Computed values

compound & case & method & remark & energy change on desorption of both gaseous product molecules [eV] \\
\hline
hydroxylated In$_2$O$_3$(111) (bixbyite) carrying 3.4 bridging OH groups per nm² & etch step *In + *OH + HCl(g) + H2O(g) → *In-Cl + H2O(g) + H2O(g) (HCl turning OH into H2O, with H2O as the proton's relay), supercell cross-section 1.78 nm² & HSE06-D3(BJ)//r2SCAN+rVV10 & not checked against measurements; includes a rearrangement after desorption & 1.49 \\